Simulation summary

Compound, Case, Functional, Remark, ΔEel for the reaction [eV], "Thermodynamic driving force as ΔG of reaction at 200 °C, each gas at 1 bar [eV]", "Thermodynamic driving force as ΔG of reaction at 300 °C, each gas at 1 bar [eV]", "Thermodynamic driving force as ΔG of reaction at 400 °C, each gas at 1 bar [eV]"
"reaction of gaseous ZrBr4 with 7 Al(CH3)3(g) to give solid ZrAl3, 4 Al(CH3)2Br(g) and 13 CH3(g)", -, RPBE//rev-vdW-DF2, "this method missed its lab check, putting depositions too far uphill", 20.70, 13.96, 12.77, 11.60
Ti(CH3CH(CH3)O)4(gas) + 4 SiH2I2(gas) → TiSi2(solid) + 2 SiI4(gas) + 4 CH3C(CH3)O(gas) + 6 H2(gas), -, r2SCAN+rVV10//rev-vdW-DF2, "this method missed its lab check, putting depositions too far uphill", 5.92, 0.76, -0.15, -1.06
reaction MoOCl4(g) + 4/3 NH3(g) → Mo(s) + 1/6 N2(g) + NO(g) + 4 HCl(g), -, rev-vdW-DF2, "this method missed its lab check, putting depositions too far uphill", 5.29, 3.04, 2.65, 2.27
reaction Cu(acac)2(g) + HCOOH(g) → Cu(s) + Hacac(g) + CH3C(CH2)OH(g) + CH2CO(g) + CO2(g), "Hacac: acetylacetone (enol), acac: acetylacetonate", RPBE//rev-vdW-DF2, "this method missed its lab check, putting depositions too far uphill", 0.26, -1.43, -1.75, -2.06
reaction MoOCl4(g) + 3 SiH3N(CH3)2(g) → MoSi2(s) + SiCl4(g) + 3 CH3NCH2(g) + 5 H2(g) + H2O(g), -, r2SCAN+rVV10//rev-vdW-DF2, "this method missed its lab check, putting depositions too far uphill", 0.43, -3.48, -4.18, -4.89
reaction Ir(EtCp)(chd)(g) + 7 NH3(g) → Ir(s) + C6H6(g) + 7 HCN(g) + 25/2 H2(g), "chd: 1,3-cyclohexadiene", r2SCAN+rVV10//rev-vdW-DF2, "this method missed its lab check, putting depositions too far uphill", 16.47, 5.52, 3.84, 2.13
deposition of solid Pt by PtF6(g) + Al(CH3)3(g) → Pt(s) + AlF3(g) + 3 CH3F(g), -, RPBE//rev-vdW-DF2, "this method missed its lab check, putting depositions too far uphill", -10.57, -11.57, -11.79, -12.01
WCl5(g) + 5/4 Si2H6(g) = W(s) + 5/2 SiCl2(g) + 15/4 H2(g), -, RPBE//rev-vdW-DF2, "this method missed its lab check, putting depositions too far uphill", 0.18, -2.47, -2.96, -3.46
reaction Rh(CH2CHCH2)(CO)2(g) + 21/4 O2(g) → Rh(cr) + 5 CO2(g) + 5/2 H2O(g), -, optB88-vdW//rev-vdW-DF2, "this method missed its lab check, putting depositions too far uphill", -23.12, -23.35, -23.44, -23.52
reaction 2 NiCp2(g) + 3 AlI3(g) + 13/2 H2(g) → Ni2Al3(s) + 4 CpH(g) + 9 HI(g), -, RPBE//rev-vdW-DF2, "this method missed its lab check, putting depositions too far uphill", 3.15, 2.06, 1.82, 1.59
the reaction Co(iPr-amd)2(g) + 2 SiH3Cl(g) → CoSi2(s) + 4 CH3CCH(g) + 2 CH3CN(g) + 8 H2(g) + N2(g) + 2 HCl(g), "iPr-amd: N,N'-diisopropylacetamidinate", RPBE//rev-vdW-DF2, "this method missed its lab check, putting depositions too far uphill", 10.13, -1.54, -3.55, -5.57
reaction 5 Ti(CH3)2Cp2(g) + 13 Si2H6(g) → Ti5Si3(s) + 10 cyclo[CH(SiH3)CHCHCHCH](g) + 5 C2H4(g) + 3 H2(g) + 13 SiH4(g), -, rev-vdW-DF2, "this method missed its lab check, putting depositions too far uphill", 6.18, -3.12, -4.79, -6.42
the reaction Co(CH2CHCH2)(CO)3(g) + 1/6 (CH3)2NNH2(g) → Co(s) + 3/2 CH2CCH2(g) + 3/2 CO2(g) + 1/3 HCN(g), -, r2SCAN+rVV10//rev-vdW-DF2, "this method missed its lab check, putting depositions too far uphill", 1.43, -0.13, -0.42, -0.71
reaction Ni(tmeda)Cl2(g) + 2 Zn(C2H5)2(g) → Ni(s) + 2 Zn(C2H5)Cl(g) + 3/2 C2H4(g) + 1/2 C2H6(g) + 2 C2H2(g) + 2 HCN(g) + 11/2 H2(g), tmeda: tetramethylethylenediamine, RPBE//rev-vdW-DF2, "this method missed its lab check, putting depositions too far uphill", 7.43, -1.61, -3.15, -4.70
reaction 2 Pt(s) + SiH4(g) → Pt2Si(s) + 2 H2(g), -, rev-vdW-DF2, not checked against measurements, -2.24, -2.74, -2.83, -2.93
reaction Ru(acac)3(g) + 1/2 H2(g) → Ru(s) + Hacac(g) + 2 CH2CO(g) + 5/2 C2H4(g) + CO2(g), "Hacac: acetylacetone (enol), acac: acetylacetonate", r2SCAN+rVV10//rev-vdW-DF2, "this method missed its lab check, putting depositions too far uphill", 4.55, 0.14, -0.70, -1.52